Calculated properties

At the transition-state theory on rev-vdW-DF2//r2SCAN+rVV10 (no better than guessing on published processes) level, the initial uptake of tetrakis(dimethylamido)hafnium after the inhibitor C6H6 (100 Pa; a full layer wherever it stays) on bare W(110) versus amorphous Si₃N₄ with 4.3 NH₂ and 4.3 NH per nm² (precursor at 10 Pa) (remark: this method missed its lab check on sticking probabilities; first steps on ideal surfaces, not a film's selectivity; one patch of a glass that a learned potential made; the slab has a lower form; this approach missed its lab check on selectivity; uptake on W(110) is rough) shows a log10(R_W(110)/R_Si₃N₄) for uptake at 150 °C of -14.9, a log10(R_W(110)/R_Si₃N₄) for uptake at 250 °C of -12.1 and a log10(R_W(110)/R_Si₃N₄) for uptake at 350 °C of -10.1.